First-principles data

r²SCAN+rVV10 predicts that the band of the O-H stretch of hydrogen-bonded OH bonded to Si (one mode per cell) at the reacting site after the step O-SiMe3* + ZrCl4 → O-ZrCl3* + SiMe3Cl (earlier: SiMe3(NMe2) binds at O-H and loses NMe2 as HNMe2) on low-cristobalite SiO₂(101) (single-silanol coverage: 4.9 nm⁻²) (1.6 nm² cell) (remark: the product may have lower forms) has an average bond length for the stretching mode of 0.970 angstrom, a bond-projected interatomic force constant in Cartesian coordinates of 45.0 eV/Å² and a H-bond contact distance between H and Cl of 2.25 angstrom.
r²SCAN-D4//ωB97X-D3(BJ) predicts that the gas-phase abstraction SiCl(CH3)3 + O → SiCl(CH2)(CH3)2 + OH (remark: the same calculation in ωB97M-V missed its lab check on activation energies) has an activation enthalpy ΔH‡ at 298 K for the triplet pathway from isolated reactants of -19.7 kJ mol⁻¹.
PBEsol at r²SCAN's lattice predicts that Mg_Zr–N_O in monoclinic ZrO₂ (space group P2₁/c) (charge 0, at a 3-fold site of O, C1 symmetry) has a N–O bond length at the defect of 1.364 angstrom.
PBEsol ΔSCF on r²SCAN+rVV10 geometries predicts that a C atom (in C5HF6O2; bonded to O and 2 C) of reacted hexafluoroacetylacetone (enol) (split into C5HF6O2 (on Hf and O) and H (on O)) on clean m-HfO₂(001) (coverage 0.95 per nm²) (remark: not checked against measurements; the surface is metastable, as it has a lower form; other products may be lower) has a XPS chemical shift of C 1s referenced to C bound to O and 2 C in gaseous Hhfac, with bond lengths to heavy atoms of 1.31, 1.36 and 1.52 Å of -2.52 eV.
r²SCAN ΔSCF predicts that a Zn atom (with a share of the trapped electrons; neighbours O at 1.97, 2.06 and 2.23 Å; nearest metal Ga at 2.57 Å; 3.48 Å from the defect) at an O vacancy holding one H (charge -1; as H on metal; the missing O was bonded to 1 Ga and 3 Zn; nearest metals Zn at 1.8 Å, Zn at 1.9 Å, Ga at 2.3 Å, Zn at 2.4 Å and Zn at 3.3 Å) in amorphous Ga-Zn mixed oxide with a molar Ga-to-Zn ratio of 1:2 (remark: not checked against measurements; a learned potential made the glass; metals trap two of the electrons, and in HSE06 such forms are almost never as stable as charge +1; includes a lasting rearrangement of the glass; without the cell's charged background, about 0.2 eV higher per unit of positive charge) has a Zn 2p XPS binding energy shift vs. the mean over Zn atoms in the defect-free film of 0.20 eV.
DFT (r2SCAN) gives the F recoil in AlF₃ (α-AlF3 structure, bonded to 2 Al, 176-atom cell at 0 K, kicked about 3° off the line of one of its bonds, towards that neighbour, 3° from pointing at a bonded neighbour, 124° from the c axis, on a line that passes 0.1 Å from the Al atom 1.8 Å ahead, one trajectory after a recoil of 56.3 eV) (remark: not checked against measurements; the pseudopotentials are a few % off in the closest collision) a maximum potential energy along the trajectory relative to the perfect crystal of 37.76 eV.
DFT (r2SCAN) predicts that Ta occupying Al sites at the coincidence-lattice interface of RuAl(110) against Ti-terminated TiN(111) (most stable site, one solute atom per 1.64 nm², matched at 13:21 surface cells, rotated by 11.3°, TiN strained by 1.7% and -1.2%) (remark: an idealized interface, with no sites tried inside the TiN) has a r_min(Ta–Ru) measured from the solute of 2.59 angstrom, a r_min(Ta–Al) measured from the solute of 2.92 angstrom, a Q_Bader(Ta solute) of 1.39 e and a site volume of the Ta solute from Voronoi tessellation of 14.2 Å^3.
transition-state theory on rev-vdW-DF2//r²SCAN+rVV10 predicts that the reaction O-H* + SnCl4 → O-SnCl3* + HCl (first ligand exchange) on hydroxylated α-Al₂O₃(0001), with 15.3 bridging OH per nm² (1.37 nm² cell) (remark: r2SCAN+rVV10 missed its lab check on barriers; the products lie above the transition state) has a log10 of the first-order rate constant in s⁻¹ for barrier crossing from the adsorbed state at 100 °C of 4.8, a log10 of the first-order rate constant in s⁻¹ for barrier crossing from the adsorbed state at 200 °C of 6.4, a log10 of the first-order rate constant in s⁻¹ for barrier crossing from the adsorbed state at 300 °C of 7.5 and a log10 of the first-order rate constant in s⁻¹ for barrier crossing from the adsorbed state at 400 °C of 8.2.
r²SCAN+rVV10 gives the layered Ruddlesden-Popper perovskite Ba₅Ti₄O₁₃ (stress-free, space group Fmm2, the ideal Ruddlesden-Popper cell's axes a ≤ b) (remark: not checked against measurements) an avg. Ti polar shift ∥ a of 0.108 angstrom, a b component of the average Ti polar displacement of 0.108 angstrom and an average c-axis polar displacement of titanium atoms of 0.000 angstrom.
CCSD(T)//ωB97X-D3(BJ) gives the gas-phase ligand-exchange reaction BHBr₂ + SiH₄ → BH₂Br + SiH₃Br (remark: not checked against measurements) a ΔrH(298 K) of -5.2 kJ mol⁻¹.
HSE06 on r²SCAN+rVV10 geometries predicts that a bilayer of α-In2Se3-type Ga2Te3 (fourfold side up) on α-In2Se3-type Ga2Te3 (fourfold side down) in AbBcA BcAaB stacking (sites lettered from the bottom, anions in capitals) (remark: not checked against measurements; a layer's own planes slip at some shifts, so it may keep its form only by symmetry) has a top of the valence band at 0.33 of the distance from Γ to M referred to the vacuum level above of -4.609 eV, a layer 1 contribution to the VBM (layers counted from the bottom) of 50 %, a layer 2 contribution to the VBM (layers counted from the bottom) of 50 %, a conduction band edge at a fraction 0.87 of the Γ→M path, referenced to the vacuum level above the slab of -4.001 eV, a layer 1 character of the conduction-band minimum (bottom layer = 1) of 50 % and a layer 2 character of the conduction-band minimum (bottom layer = 1) of 50 %.
rev-vdW-DF2//r²SCAN+rVV10 predicts that the reaction SiHCl2* → SiCl2* + H* (decomposition of an adsorbed fragment; the group's H moves to a surface Ge atom that is two bonds from its site, and its Si atom bonds to a surface Ge atom that is two bonds from its site) at the two atoms of one dimer (Ge-SiHCl2 and Ge-H) on Ge(001)-(2×1), bare except at the reaction site (2.56 nm² cell) (remark: not checked against measurements; a state with two lone dangling bonds may have a lower, spin-polarized form) has a reaction energy of 0.35 eV.
r²SCAN on r²SCAN+rVV10 geometries predicts that the reaction Ga-O + NH3 → Ga-NH2 + H-O of one molecule with one Ga-O bond in glassy InGaZnO₄ (at one 1.84 Å bond picked as typical, with the attacked Ga bonded to 4 O, and the leaving O to 2 Ga and 1 Zn at angles of 118° and 122° to the bond) (remark: barely checked against measurements; a learned potential made the glass; other bonds change too; probably about 0.2 eV too low, to judge by coupled cluster on molecules; the search is unsure in glasses with a metal; the attacked bond doesn't fully break) has a transition-state energy relative to the gas-phase molecule and pristine glass of 2.43 eV.
DFT (r2SCAN) predicts that an In atom (neighbours O at 2.14, 2.14, 2.20, 2.22 and 2.31 Å; nearest metal Zn at 3.06 Å; 2.12 Å from the defect) at an O vacancy with one H 4.3 Å away (charge 0; as H on metal; the missing O was bonded to 3 Ga; the metals nearest to the vacant site are Ga at 1.7 Å, Zn at 2.0 Å, In at 2.1 Å, Ga at 3.1 Å and Zn at 3.4 Å) in amorphous indium gallium zinc oxide with an atomic ratio of In:Ga:Zn = 1:4:1 (remark: not checked against measurements; a learned potential made the glass; this method's Ga and In couplings were 30 to 70% too small in two measured radicals; the isotropic part lacks core polarization; this form is never the stable one in HSE06) has an A_iso(¹¹⁵In) of 902 MHz, an A_min(¹¹⁵In) (hyperfine principal value of smallest magnitude) of 863 MHz, a principal hyperfine parameter Aii of ¹¹⁵In (second largest in magnitude) of 865 MHz and a largest-magnitude eigenvalue of the In-115 hyperfine matrix of 978 MHz.
DFT (r2SCAN) predicts that Ca_Ga–Gaᵢ in beta-Ga₂O₃ (space group C2/m) (charge +2, on the Ga site with 4 O at 1.84 to 1.87 Å and the Ga site with 6 O at 1.94 to 2.07 Å) (remark: such values missed their lab check) has an initial-state O 1s core-level binding energy shift relative to the pristine crystal for an atom 0.9 Å from the defect center of 1.30 eV, an initial-state ΔEB(O 1s), defective minus perfect crystal, for a single atom 2.4 Å from the defect centre (lower signed value of 2 site types there) of 0.89 eV, an oxygen 1s initial-state chemical shift in binding energy, referenced to the perfect lattice and averaged over the 2 atoms in the higher-valued of 2 distinct sets lying 2.4 Å from the centre of the defect of 1.29 eV, an initial-state O 1s core-level binding-energy shift relative to the perfect crystal, averaged over 2 atoms 2.7 Å from the defect center of 0.51 eV, an initial-state ΔEB(O 1s) w.r.t. perfect crystal (avg. of 2 atoms at r = 3.3 Å from defect center, lower-valued of 2 site types at this r) of 0.30 eV and an initial-state ΔEB(O 1s) w.r.t. perfect crystal (one atom at r = 3.3 Å from defect center, higher-valued of 2 site types at this r) of 1.19 eV.
DFT (r2SCAN) gives a Si dangling bond (backed by three Si) with added F near the interface of HfO2/SiO2 on Si(001) (0.6 Å into the Si from interface 1, the upper (001) face of Si against SiO2) (remark: one site in one model; shallow levels aren't counted; a lower structure may be missing) a defect charge stable across the Si bandgap of 0.00 e.